trigonal Cr2 Mo4 Nb3 (space group P3̄m1, No. 164), on the lattice of Nb3W2Mo4 / HSE06 (remark: doubtful) / density of states N(E) averaged over approximately EF ± 0.2 eV 0.593 states/eV per atom
ZrTa2Fe3 (space group P4/mmm), +1.2% biaxial strain in the (001) plane / AM05 / density of states N(E) averaged over approximately EF ± 0.2 eV 0.808 states/eV per atom / spin polarisation in the vicinity of the Fermi level 62.17 % / highest spin magnetic moment among all atomic sites 0.820 μ_B / strain energy Es 3.722 meV/atom / average of the two in-plane principal stresses (tension taken as positive) 3.442 GPa
cubic Au3 O4 P1 (space group P4̄3m, No. 215) / MS0 / density of states N(E) averaged over approximately EF ± 0.2 eV 0.285 states/eV per atom
rhombohedral Ca1 Ge1 Pd1 Sn1 (space group R3m, No. 160) / PBEsol+SOC / density of states N(E) averaged over approximately EF ± 0.2 eV 0.431 states/eV per atom / mean magnitude of the group velocity on the Fermi surface 5.308 10⁵ m/s
orthorhombic Au2 Fe4 Pt1 (space group Cmmm, No. 65) / PBEsol / density of states N(E) averaged over approximately EF ± 0.2 eV 0.844 states/eV per atom / spin polarisation in the vicinity of the Fermi level -59.61 % / highest spin magnetic moment among all atomic sites 2.650 μ_B
rhombohedral Al6 Co1 Pt1 (space group R3m, No. 160) / PBEsol / density of states N(E) averaged over approximately EF ± 0.2 eV 0.575 states/eV per atom / spin polarisation in the vicinity of the Fermi level -26.33 % / highest spin magnetic moment among all atomic sites 0.984 μ_B
monoclinic Ag2 Ni2 W1 (space group C2/m, No. 12) / r2SCAN / density of states N(E) averaged over approximately EF ± 0.2 eV 0.371 states/eV per atom
In2BiTe (space group R-3m) / HSEsol / density of states N(E) averaged over approximately EF ± 0.2 eV 0.310 states/eV per atom / mean magnitude of the group velocity on the Fermi surface 11.12 10⁵ m/s
hexagonal Co1 Fe1 Pt1 (space group P6₃/mmc, No. 194), at 1.5 GPa / PBEsol / density of states N(E) averaged over approximately EF ± 0.2 eV 0.521 states/eV per atom / spin polarisation in the vicinity of the Fermi level -49.20 % / highest spin magnetic moment among all atomic sites 2.770 μ_B / E_MAE (easy axis > 0) -2.706 meV/atom / magneto-crystalline anisotropy energy (MAE) per volume (positive values favour an easy axis) -35.03 MJ/m³ / orbital moment m_orb of the most strongly magnetic element 0.057 μ_B
Mo4Al3 (space group Fmmm) / r2SCAN+SOC / density of states N(E) averaged over approximately EF ± 0.2 eV 0.534 states/eV per atom
hexagonal Ba1 Rh2 Sn1 (space group P6₃/mmc, No. 194) / LDA+SOC / density of states N(E) averaged over approximately EF ± 0.2 eV 0.658 states/eV per atom / energy relative to the R3̄m phase 4.87 meV/atom
orthorhombic Ge1 Pt2 Sc1 (space group Cmcm, No. 63) / mBEEF / density of states N(E) averaged over approximately EF ± 0.2 eV 0.266 states/eV per atom